First-principles data

Crystal; System; Functional; Remark; Log10 of the rate constant of crossing the barrier in s⁻¹ (from the adsorbed state, 800 °C); Log10 of the rate constant of crossing the barrier in s⁻¹ (from the adsorbed state, 1000 °C)
H-terminated Si(001)-(2×1) with rebonded SB steps; "reaction BCl3(g) + H* → BCl2* + HCl(g) (exchange with a surface group; the two bonds swap partners) at a surface Si atom that is rebonded to a step, 4.73 nm² cell"; transition-state theory on HSE06-D3(BJ)//r2SCAN+rVV10; not checked against measurements; 6.1; 7.1